Ba2Ir3SbO12 (C2)
functional: r2SCAN
hole effective mass along the b axis: 4.2 m_e
hole effective mass at 3 degrees from the crystallographic a direction: 6.7 m_e
mh at 3° to the (001) plane normal: 22 m_e